Calculations on an O atom (bonded to 2 In, 1 Ga and 1 Zn at 1.85 to 2.31 Å) in low-density a-InGaZnO₄ model with ρ = 4.75 g·cm⁻³ (non-defective cell, melt-quench realization 4) with LAK on r2SCAN geometries (remark: such values missed their lab check; a learned potential made the glass) yield a ¹⁷O quadrupole coupling constant (C_Q) of 2.35 MHz.